Computed values

AgHS (Aem2) / rev-vdW-DF2 / calculated direct band gap: 2.150 eV